crystal	symmetry	system	method	remark	in-plane normal stress component parallel to [1$\bar{1}$0] at the stress maximum (positive if tensile) [GPa]	normal stress σ acting in the plane at 90° to [1$\bar{1}$0], at the highest point of the stress-strain curve (σ > 0 in tension) [GPa]	d$_{min}$(Ru–Si) at peak stress (neighbor pairs of the unstrained lattice) [Å]	max. Ru-Si interatomic distance at max. stress (zero-strain neighbor list) [Å]	minimum Ru–Ru distance at maximum stress among atoms that are neighbors in the unstrained crystal [Å]	max. Ru-Ru interatomic distance at max. stress (zero-strain neighbor list) [Å]
RuSi	Pm-3m	in uniaxial strain normal to (111), lateral lattice held	DFT (r2SCAN)	past the first instability in r2SCAN	32.8	32.8	2.71	3.89	3.52	3.52